Computed values

We ran DFT-PBEsol on the (1 1 1) CoAl$_{3}$ surface (space group No. 221) (6.5 Å thin film) and found that its surface energy γ is 1.05 J/m^2.

We ran PET-MAD-S 1.6 (machine-learned potential) on the (0 1 0) AuCuIn$_{8}$ surface (space group No. 21) (11.9 Å thin film) and found that its surface energy γ is 0.52 J/m^2.